First-principles data

r²SCAN shifted to the HSE06 gap + SOC run on triclinic RbBi2Br7 (P-1) finished: n (λ = 589 nm, E at 23° to a) = 2.37, n(589 nm) at 28° from c = 2.40, refractive index for 589 nm light polarised at an angle of 27° to the b-axis = 2.43
r²SCAN+rVV10 shifted to the HSE06 gap run on monoclinic Re2SCl8 (C2/m) finished: n (λ = 589 nm, E at 26° to a) = 2.50, nb(589 nm) = 2.66, n(589 nm) at 27° from c = 4.44